DFT results

Compound, Case, Method, Remark, Principal ²⁹Si hyperfine value (smallest in size) [MHz], Principal ²⁹Si hyperfine value (middle in size) [MHz], Principal ²⁹Si hyperfine value (largest in size) [MHz]
diamond cubic Si, "Cu–Ge defect pair (Cu_i–Ge_Si), charge 0, spin 1/2, about C2v symmetry, nucleus: Si with 3 Si at 2.35 to 2.38 Å, 1 Ge at 2.44 Å and 1 Cu at 2.45 Å, 2.45 Å from the atom with the most spin, mean of 2 alike", HSE06 hybrid DFT, probably depends on the cell's size; the isotropic part lacks core polarization, -23.3, -24.1, -24.5